First-principles data

crystal & system & functional & remark & result \\
\hline
a regular Si-Si bond with added 2 Cl near the interface of nitrided SiO2 on Si(001) & 1.2 Å into the Si from interface 1 & DFT-HSE06 & one site in one model; one charge is only metastable; the defect moves or rebonds away from this site; this method missed its lab check & trap energy E$_{T}$ − E$_{V}$ for the +1/0 transition, referenced to the Si valence band -0.57 eV; trap energy E$_{T}$ − E$_{V}$ for the 0/-1 transition, referenced to the Si valence band 1.60 eV \\
Si dangling bond (backed by two Si and one O) with Al in place of the Si near the interface of HfO2/SiO2 on Si(001) & 0.5 Å into the silicon from its lower (001) interface with SiO$_{2}$ (interface 4) & HISS & one site in one model; one charge is only metastable; the same calculation in HSE06 missed its lab check & trap energy E$_{T}$ − E$_{V}$ for the 0/-1 transition, referenced to the Si valence band 1.89 eV \\